Calculated properties

When the gas-phase dissociative electron attachment e⁻ + Pt(MeCp)Me → PtMe⁻ + MeCp is calculated with ωB97M-V//ωB97X-D3(BJ) (remark: not checked against measurements; a ground state's spin is unsure), the reaction threshold energy from thermochemistry at 0 K is 1.09 eV.
When electron-impact ion-pair formation from gas-phase BrNO giving NO⁺ and Br⁻ is calculated with CCSD(T)//ωB97X-D3(BJ) (remark: not checked against measurements), the reaction threshold energy from thermochemistry at 0 K is 7.04 eV.